First-principles data

## LaPrCu2O6 (R32, No. 155), 1/1 superlattice
SevenNet-l3i5 (machine-learned potential) results
enthalpy of formation: -1.97 eV/atom

## Ti3Sn (Pmmn)
r2SCAN meta-GGA results
enthalpy of formation: -0.32 eV/atom